A C atom (bonded to 4 C) of intact adsorbed dicobalt hexacarbonyl tert-butylacetylene on monoclinic HfO2 (-111) surface after fluorination (18.3 × 10¹⁴ F atoms/cm²) (θ = 0.76 nm⁻²) was studied in r²SCAN on r²SCAN+rVV10 geometries (remark: the surface is metastable, as it has a lower form; a bond of the surface opens), where its ground-state partial charge on C from Bader analysis equals 0.15 e.